Computed values

Task: estimate the r2SCAN+U result for manganese trifluoride (Pm3̄m, No. 221).
Answer: per-atom electron population of the occupied Mn(3d) states 4.7, centre of gravity of the occupied Mn 3d states with respect to the Fermi energy -4.10 eV, per-atom electron population of the occupied F(2p) states 5.6 and centre of gravity of the occupied F 2p states with respect to the Fermi energy -4.49 eV

Task: estimate the r2SCAN+rVV10 result for C₁₂H₁₂N₂O₄ (P1̄, No. 2).
Answer: E_f -0.3 eV atom⁻¹